First-principles data

With SevenNet-0 (machine-learned potential), we obtain for the (11-20) surface of GaAlPSb (R3m) (thickness t = 6.2 Å) a surface energy σ of 0.46 J/m^2.
With PBE, we obtain for the (0001) surface of β-Si3N4 (P6_3/m) (thickness t = 4.4 Å) a surface energy σ of 2.81 J/m^2. In the lab, Si3N4 (phase not stated) shows a mean surface energy of 1.8 J/m² (powder, clean, not oxidised).